| compound | symmetry | case | method | remark | result | expt. |
|---|---|---|---|---|---|---|
| Ba6Zn2Ga (0 1 0) | Fmmm, no. 69 | - | r2SCAN+rVV10 | - | E_surf 0.3 J/m^2 | - |
| CoAl(BO3)2 | P2_1/c, no. 14 | - | DFT-r2SCAN | - | r2SCAN electronic dielectric constant 4.53 | - |
| CaLaAg2O4 (1 0 2) | P4/mmm, no. 123 | - | DFT-r2SCAN | - | workfunction 4.2 eV | - |
| Y7ScO12 | C2/c, no. 15 | - | DFT-r2SCAN | - | shear modulus G 67 GPa; Young's modulus (Y) 176 GPa | - |
| TlHg2O3 | Pmmn | - | DFT-PBEsol | - | ΔEf -0.4 eV atom⁻¹ | - |
| Ta2MoN3 | P-62m | - | DFT-r2SCAN | - | ρ 13.10 g/cm3; E_compound − E_competing phases 66 meV/atom; cohesive energy per atom 7.01 eV atom⁻¹; DOS(EF) 0.47 per eV per atom | - |
| Sr2AgCd2V3O12 (1 1 0) | I4_1/acd, no. 142 | - | DFT-r2SCAN | - | E_surf 1.1 J/m^2 | - |
| LiMgGa10O16 | C222_1, no. 20 | - | r2SCAN, from the Fermi surface | - | mean free-carrier plasma frequency ωpl 2.63 eV | - |
| BiMgCdAlTe2 | P6_3mc, no. 186 | - | DFT-HSE06 | - | calculated minimum direct band gap 1.02 eV | - |
| CoCrO3 | R-3, no. 148 | temperature: 300 | DFT-r2SCAN | - | four-phonon scattering fraction for heat-carrying modes at 300 K from the Boltzmann transport equation with r2SCAN 1.5 %; r2SCAN BTE mean free path Λ50 at 50% thermal conductivity accumulation at 300 K 121.3 nm | - |
| ThSn3N | P4/nmm, no. 129 | - | r2SCAN+rVV10 | - | atomic volume 25 Å^3/atom | - |
| chalcopyrite ZnSnN2 | - | - | r2SCAN+rVV10 | - | atomic volume 13 Å^3/atom | - |
| K3CuO2F2 | Immm | - | the Bethe-Salpeter equation (on r2SCAN's bands) | - | S1 exciton binding energy (BSE) 2.399 eV; ΔEST 627.9 meV; lowest bright exciton oscillator strength for optimally polarised light 1.5 per nm³; first bright exciton's total oscillator strength 0.51 per nm³; energy difference ΔE between the first non-dark singlet state and the lowest singlet state 1489 meV; splitting between the lowest singlet and the lowest bright exciton 1489 meV | - |
| AlF3 | P4/nmm, no. 129 | - | DFT-HSE06 | - | calculated Eg 10.0 eV | AlF3 (R-3c): band gap 11.0 eV (approximate value) |
| BiRu2O7 (0 1 0) | I2_12_12_1, no. 24 | - | DFT-r2SCAN | perhaps lowered by a distortion | E_surf 0.4 J/m^2 | - |
| ScZrN2 | I4_1/amd, no. 141 | - | DFT-r2SCAN | - | ρ 5.83 g/cm3; E_compound − E_competing phases -5 meV/atom; cohesive energy per atom 6.93 eV atom⁻¹; DOS(EF) 0.24 per eV per atom | - |
| RaCr2VO6 | Cmc2_1, no. 36 | temperature: 300 | r2SCAN+U | without scattering by spins | maximum directional κL at 300 K from the r2SCAN+U phonon Boltzmann transport equation 11.89 W/mK; κl,avg (300 K, isotopically pure, BTE, r²SCAN+U) 8.78 W/mK; a-axis lattice thermal conductivity κ_lat at 300 K (r2SCAN+U, phonon BTE) 11.89 W/mK; b-axis lattice thermal conductivity κl at T = 300 K from Boltzmann transport theory at the r²SCAN+U level 11.10 W/mK; c-axis lattice thermal conductivity at 300 K from the Boltzmann transport equation with r2SCAN+U 3.23 W/mK | - |
| Nb2MoO8 | P2_1/c, no. 14 | - | r2SCAN+rVV10 | - | ρ 5.16 g/cm3; E_compound − E_competing phases 45 meV/atom; cohesive energy per atom 6.43 eV atom⁻¹ | - |
| Pb4La2O7 | P-1, no. 2 | wavelength: 589 | HSE06 with independent particles | - | α_HSE06(589 nm) 0 per μm; electronic dielectric constant ε∞ (HSE06, IPA) 4.33; Abbe number from the HSE06 band structure 15.5 | - |
| ordered CdSe0.75S0.25 | P-43m, no. 215 | - | DFT-r2SCAN | - | K0 54 GPa | - |
| ScSbTe3 | Fddd, no. 70 | temperature: 300 | DFT-r2SCAN | - | c-axis lattice thermal conductivity at 300 K from the Boltzmann transport equation with r2SCAN 1.08 W/mK | - |
| NiHfO3 | R-3 | - | r2SCAN+U | - | atomic volume 11 Å^3/atom | - |
| Ba2InTaS6 | P2_1/c, no. 14 | - | DFT-HSE06 | - | calculated minimum direct band gap 1.79 eV | - |
| As2Te2Se | P21 | - | DFT-HSE06 | - | calculated Eg 1.0 eV | As2Te2Se (amorphous): optical gap 0.83 eV (298 K, glass; edge at 15% transmission, 0.178 cm thick (absorption about 8 cm-1), optical transmission) |